Formula; Functional; Closest atomic contact across the interface [Å]; Interface dipole Δ [eV]
Mn₂Au(001) [I4/mmm] grown on BaCl₂(100) [Pnma]; r2SCAN+rVV10; 2.48; 0.34